First-principles data

formula	symmetry	case	theory	electron affinity [eV]
ordered Cd0.5Hg0.5Se0.25Te0.75	R3m	(11-20) surface, 6.9 Å film	r2SCAN	4.12